- the reaction CF3CO* → CF3* + CO* on Rh(111) precovered with 4.0 N per nm², 1.01 nm² cell: optB88-vdW//rev-vdW-DF2 (remark: not checked against measurements) reaction energy (each species adsorbed separately) -0.84 eV